Simulation summary

Formula & Theory & Remark & Reaction energy (electronic) [eV] & Gibbs free energy of reaction at 200 °C and 1 bar partial pressure of each gas [eV] & Gibbs free energy of reaction at 300 °C and 1 bar partial pressure of each gas [eV] & Gibbs free energy of reaction at 400 °C and 1 bar partial pressure of each gas [eV] \\
\hline
reaction 3/4 WSi2(s) + WOF4(g) → 1/2 SiO2(s) + 7/4 W(s) + SiF4(g) & RPBE//rev-vdW-DF2 & this method missed its lab check, putting depositions too far uphill & -3.41 & -3.19 & -3.15 & -3.12 \\
reaction 5 Al(CH3CH(CH2)CH3)3(g) + 2 Co(CO)3(NO)(g) → Co2Al5(s) + 15 CH3C(CH2)CH3(g) + 6 CO(g) + 15/2 H2(g) + 2 NO(g) & RPBE//rev-vdW-DF2 & this method missed its lab check, putting depositions too far uphill & 10.90 & -7.77 & -11.12 & -14.47 \\